| Crystal | System | Theory | Remark | Thermochemical threshold energy at 0 K [eV] |
|---|---|---|---|---|
| the gas-phase ion-pair formation e⁻ + Sc(OMe) → Sc⁺ + OCH3⁻ + e⁻ | - | ωB97M-V//ωB97X-D3(BJ) | not checked against measurements; unsure, as CCSD(T) disagrees | 9.36 |
| gas-phase dissociative ionization e⁻ + Ga(NEtMe)2 → Ga(NEtMe)⁺ + NEtMe + 2 e⁻ | - | r²SCAN-D4//ωB97X-D3(BJ) | not checked against measurements | 8.25 |
| gas-phase ion-pair formation e⁻ + TMDSO → CH3SiH(O)CH3⁻ + SiHMe2⁺ + e⁻ | parent molecule: 1,1,3,3-tetramethyldisiloxane | r²SCAN-D4//ωB97X-D3(BJ) | not checked against measurements | 9.40 |
| the gas-phase ion-pair formation e⁻ + ScCl3(NHMe2) → ScCl2(NHMe2)⁺ + Cl⁻ + e⁻ | - | ωB97M-V//ωB97X-D3(BJ) | not checked against measurements | 7.75 |